## tantalum nitride (TaN) (space group P6̄2m, no. 189), chlorine trapped by the nitrogen vacancy
r2SCAN+rVV10 on rescaled r2SCAN geometries results
remark: not checked against measurements; the small cell strains the interstitial, raising its energy
log₁₀ cv for 50% Cl trapping at 100 °C (cv in vacancies per host atom): -49.0
log₁₀ cv for 50% Cl trapping at 400 °C (cv in vacancies per host atom): -27.0
log₁₀ cv for 50% Cl trapping at 800 °C (cv in vacancies per host atom): -16.8